Task: estimate the RPBE result for the clean Ta-terminated θ-TaN(0001) surface with an adsorbed Co_6 cluster (unreacted with the surface) (remark: the same calculation in r2SCAN+rVV10 missed its lab check).
Answer: energy of the heaped or upright form less the flat-lying form 1.61 eV

Q: What does RPBE give for Pd_5 on clean Ti-terminated TiN(111) (unreacted with the surface) (remark: the same calculation in r2SCAN+rVV10 missed its lab check; a larger cell may hold a lower, longer shape; the slab's magnetism may be an artefact)?
A: The energy of the heaped or upright form less the flat-lying form is 2.18 eV.

Task: estimate the HSE06+D3(BJ)//r2SCAN+rVV10 result for Sn_6 supported on hydroxylated α-Al₂O₃ (0001) with 15.3 bridging OH/nm² (unreacted with the surface) (remark: the same calculation in r2SCAN+rVV10 missed its lab check; the program warned about an electronic state; the flat form isn't level).
Answer: energy of the heaped or upright form less the flat-lying form -0.77 eV

Q: What does rev-vdW-DF2 give for Pd_4/h-BN monolayer (unreacted with the surface) (remark: the same calculation in r2SCAN+rVV10 missed its lab check)?
A: The energy of the heaped or upright form less the flat-lying form is -1.36 eV.

Task: estimate the HSE06+D3(BJ)//r2SCAN+rVV10 result for an adsorbed W2 cluster on the basal plane of monolayer 1T-PtSe₂ (unreacted with the surface) (remark: the same calculation in r2SCAN+rVV10 missed its lab check; rests on an intact structure that is metastable against reacting with the surface; the flat form isn't level).
Answer: energy of the heaped or upright form less the flat-lying form 0.79 eV

Q: What does r2SCAN+rVV10 give for an adsorbed iridium cluster of 6 atoms on clean monoclinic HfO₂(1̄11) (unreacted with the surface) (remark: this method missed its lab check; rests on an intact structure that is metastable against reacting with the surface)?
A: The energy of the heaped or upright form less the flat-lying form is 0.07 eV.

Q: What does HSE06+D3(BJ)//r2SCAN+rVV10 give for Mn_2/ML-WSe₂ (ML = monolayer) (unreacted with the surface) (remark: the same calculation in r2SCAN+rVV10 missed its lab check; the heaped form may be barely stable, or a saddle)?
A: The energy of the heaped or upright form less the flat-lying form is 0.53 eV.

Task: estimate the r2SCAN+rVV10 result for Cu_5/ML-MoSe₂ (ML = monolayer) (unreacted with the surface) (remark: this method missed its lab check).
Answer: energy of the heaped or upright form less the flat-lying form 0.01 eV

Q: What does rev-vdW-DF2 give for Co_2/ML-WS₂ (ML = monolayer) (unreacted with the surface) (remark: the same calculation in r2SCAN+rVV10 missed its lab check; rests on an intact structure that is metastable against reacting with the surface)?
A: The energy of the heaped or upright form less the flat-lying form is 0.81 eV.

Q: What does RPBE give for Pd cluster with 4 atoms on Ru(0001) (unreacted with the surface) (remark: the same calculation in r2SCAN+rVV10 missed its lab check; a larger cell may hold a lower, longer shape)?
A: The energy of the heaped or upright form less the flat-lying form is 1.31 eV.

Q: What does r2SCAN+rVV10 give for Pt ad-cluster of 6 atoms on Pt(111) (unreacted with the surface) (remark: this method missed its lab check; a larger cell may hold a lower, longer shape; the program warned about an electronic state)?
A: The energy of the heaped or upright form less the flat-lying form is 0.70 eV.

Task: estimate the RPBE result for the clean NiAl(110) surface with an adsorbed Mo_3 cluster (unreacted with the surface) (remark: the same calculation in r2SCAN+rVV10 missed its lab check; rests on an intact structure that is metastable against reacting with the surface).
Answer: energy of the heaped or upright form less the flat-lying form 1.88 eV

Q: What does rev-vdW-DF2 give for a 2-atom Ir cluster on β-Si3N4(10-10) with 4.5 NH2 and 4.5 NH per nm² (unreacted with the surface) (remark: the same calculation in r2SCAN+rVV10 missed its lab check; may include a change of the surface itself; an atom lies within the surface; a lower flat form between the capping groups may have been missed; rests on an intact structure that is metastable against reacting with the surface)?
A: The energy of the heaped or upright form less the flat-lying form is 0.15 eV.

Task: estimate the DFT (PBEsol) result for Sn_4 cluster on graphene (unreacted with the surface) (remark: the same calculation in r2SCAN+rVV10 missed its lab check; the heaped form may be barely stable, or a saddle).
Answer: energy of the heaped or upright form less the flat-lying form 0.12 eV

Q: What does rev-vdW-DF2 give for the clean GaN(101̄0) surface with an adsorbed Mn_4 cluster (unreacted with the surface) (remark: the same calculation in r2SCAN+rVV10 missed its lab check; a much lower form may have been missed; the flat form isn't level)?
A: The energy of the heaped or upright form less the flat-lying form is 0.92 eV.

Task: estimate the rev-vdW-DF2 result for a cluster of 4 In atoms on α-cristobalite SiO₂(101) with 4.9 surface F per nm² (unreacted with the surface) (remark: the same calculation in r2SCAN+rVV10 missed its lab check).
Answer: energy of the heaped or upright form less the flat-lying form 0.08 eV